BiAgLi$_{2}$Br$_{6}$ in #146, (0001) plane strained biaxially by +2%; r2SCAN; energy relative to the unstrained cell 2.737 meV/atom; mean in-plane stress, positive in tension 0.775 GPa
VTiTa$_{2}$Si$_{4}$ in #25; r2SCAN+SOC; energy of formation -0.32 eV/atom
MgNb2Ir3 in P4/mmm; r2SCAN+D3(BJ)-ATM; theoretical band gap 0.00 eV
GaNi$_{4}$Nb in #12; SevenNet-0 (machine-learned potential); bulk modulus 181 GPa